Simulation summary

With DFT-r2SCAN, we obtain for Li3NbSe2Te2 [Cmm2, No. 35] a ΔE_f of -0.99 eV per atom.

Calculations on PdAg8 [I4/mmm, No. 139] with DFT (LDA) yield a ΔE_f of -0.03 eV per atom.

Calculations on Y2AgPt5P2 [I4mm] with DFT-PBEsol yield a ΔE_f of -0.89 eV per atom.

With DFT-PBEsol, we obtain for Sc6InN7 [Immm] a ΔE_f of -1.73 eV per atom.